dissociative ionization of gaseous C5F10O into CF3C(O)C(CF3)2 + F⁺ + 2 e⁻ by electron impact, parent molecule: perfluoro(3-methyl-2-butanone); PBE0-D3(BJ)//ωB97X-D3(BJ); thermochemical threshold at 0 K 21.66 eV
dissociative electron attachment to gas-phase SiF3(SH) producing SiF3⁻ and SH; ωB97M-V//ωB97X-D3(BJ) (remark: not checked against measurements); thermochemical threshold at 0 K 1.65 eV